{"formula": "Ca2NiCu2", "sg": "Immm", "xc": "r2SCAN meta-GGA", "ε1 at 633 nm": -8.2, "ε2 at 633 nm": 13}
{"formula": "BiCo2La6", "sg": "Immm", "xc": "r2SCAN meta-GGA", "DOS at the Fermi level (SOC included) [per eV per atom]": 0.85}